Computed values

InAl2NAs2 (space group Cm) / GGA-PBEsol / V/N 19.2 Å^3/atom
Nb5MoSn2 (space group P-4m2) / PET-OMAD-S (machine-learned potential) / V/N 17.8 Å^3/atom
Cu2CdSnTe4 (space group I-42m), +2.25% axial strain along [100] at fixed cross-section / HSE / calculated Eg^dir 0.653 eV / E_strained − E_unstrained 2.965 meV atom⁻¹ / axial stress under uniaxial loading (tensile positive) 1.369 GPa
Li7TaO6 (space group R3), biaxial ε∥ = -1.2%, (0001) plane / r2SCAN+rVV10+SOC / V/N 8.9 Å^3/atom
Cd5HgS4Se2 (space group C2) / PET-OMat-S+D3(BJ) (machine-learned potential) / G_VRH 17.99 GPa / VRH Young's modulus 44.83 GPa / highest phonon frequency at q = 0 for the cell used in the calculation 317.3 cm-1 / E_mix (ref. Hg3S2Se and Cd3S2Se, both C2) 7.912 meV atom⁻¹ / Poisson's ratio νH in the Hill approximation 0.246 / longitudinal wave velocity of the polycrystalline aggregate 2.904 km/s
Ca6InGaO2 (space group Fm-3m), at 1 GPa / r²SCAN / V/N 21.9 Å^3/atom
LiAgAl2Te4 (space group I-42m) / GGA-PBEsol (remark: doubtful) / ε(0) 9.6
LaClBrI (space group R3m) / rVV10 / K0 26 GPa
RbYTe2 (space group P-3m1) / GGA-PBEsol (remark: without LO-TO splitting) / top zone-centre optical mode 184 cm-1
TaNb3CN (space group Imm2) / GGA-PBEsol / density of electronic states g(E) within roughly 0.2 eV on either side of the Fermi level 0.763 states/eV per atom / G_VRH 84.47 GPa / VRH Young's modulus 224.7 GPa / direction-averaged Drude plasma frequency 3.446 eV / direction-averaged ρλ 11.63 10⁻¹⁶ Ω m² / Poisson's ratio νH in the Hill approximation 0.330
MgSn2S3 (space group Immm) / AM05 / ΔHf -0.74 eV atom⁻¹
Hf4P (space group Pm-3m) / r²SCAN (remark: without LO-TO splitting) / top zone-centre optical mode 497 cm-1
Sr5Mg (space group P-62m), on the lattice of Ca5Mg / mBEEF (remark: doubtful: the average over energy may be far from the value at the Fermi level itself, and can even change the other way) / density of electronic states g(E) within roughly 0.2 eV on either side of the Fermi level 0.857 states/eV per atom
NaGdSe2 (space group R-3m), biaxial ε∥ = -1.6%, (0001) plane / r²SCAN / net magnetic moment μ 1.75 Bohr magnetons per atom
Cu6InSb (space group P-6m2) / OFR2 (remark: doubtful: it includes the strain energy of another functional's geometry) / ΔHf 0.04 eV atom⁻¹
CdZn3W4S16 (space group P2) / GGA-PBEsol / mass per unit volume 5.504 g cm⁻³ / mean distance to the closest neighbouring atom 2.296 Å / cell parameter a 7.890 Å / cell parameter along the b axis 7.286 Å / c-axis length 8.186 Å / angle β between the conventional lattice vectors a and c 93.38 °
Mn6SSe2Te3 (space group Pm) / GGA-PBEsol (remark: not the ground state) / density of electronic states g(E) within roughly 0.4 eV on either side of the Fermi level 0.604 states/eV per atom / spin polarization near EF -43.44 % / G_VRH 11.06 GPa / VRH Young's modulus 29.83 GPa / largest on-site spin moment 4.314 μ_B / Poisson's ratio νH in the Hill approximation 0.349
Cr2Ni3Pt3 (space group Fmmm) / DFT-LDA / net magnetic moment μ 0.57 Bohr magnetons per atom
La2Ge2Te (space group R-3m) / PET-OMAD-S (machine-learned potential) (remark: without LO-TO splitting) / top zone-centre optical mode 184 cm-1
SnSi5 (space group I-4m2), P = 1.5 GPa / SCAN0 / calculated bandgap energy 1.71 eV
CsCoO2 (space group P4/nmm) / GGA-PBEsol (remark: not the ground state; doubtful: it relaxed to a cell whose proportions differ from the given one's by over 8%) / ΔHf -1.05 eV atom⁻¹
Ti8CO (space group Fm-3m) / SCAN / density of electronic states g(E) within roughly 0.4 eV on either side of the Fermi level 0.990 states/eV per atom / E_mix (ref. Ti4O and Ti4C, both Pm-3m) -24.87 meV atom⁻¹
HfZrVN3 (space group P63mc) / LAK (remark: doubtful: it includes the strain energy of another functional's geometry) / ΔHf -1.43 eV atom⁻¹
Sr2AlBiO6 (space group I4/m) / WC (remark: doubtful: it includes the strain energy of another functional's geometry) / ΔHf -2.31 eV atom⁻¹
Ti3Ni2PdGe3 (space group Amm2) / DFT-LDA / density of electronic states g(E) within roughly 0.4 eV on either side of the Fermi level 0.684 states/eV per atom / E_mix (ref. TiPdGe and TiNiGe, both P-62m) 3.151 meV atom⁻¹
InAl2As2P (space group Pm) / SevenNet-0+D3(BJ) (machine-learned potential) / elastic-constant Debye temperature TD 307.1 K
Zr6AuGa (space group Pm-3) / BLYP / calculated bandgap energy 0.00 eV
Na2AlGaSe4 (space group I-42m) / vdW-DF-C09 / calculated bandgap energy 2.09 eV
TiNbMoGa (space group P4mm) / PET-OMat-S (machine-learned potential) / G_VRH 63.26 GPa / VRH Young's modulus 166.9 GPa / c11 249.3 GPa / c12 111.2 GPa / c13 116.7 GPa / c33 203.5 GPa
CsRbBr2F2 (space group I4mm) / r²SCAN / me* 1.40 m_0
Pd4Ni (space group I4/mmm), uniaxially strained by +2% along [110] / PBEsol+SOC / net magnetic moment μ 0.39 Bohr magnetons per atom
TiSnS3Se (space group C2/m) / DFT-LDA (remark: doubtful: it includes the strain energy of another functional's geometry) / ΔHf -0.83 eV atom⁻¹